Computed values

compound  space group  method  calculated density [g/cm^3]  energy above the convex hull of competing phases [meV atom⁻¹]  cohesive energy Ec [eV/atom]
Ba2HgO2I2  C2/m  r²SCAN+rVV10  6.29  -83  4.02
ReSiO4  Cmcm, #63  r2SCAN  6.83  283  5.98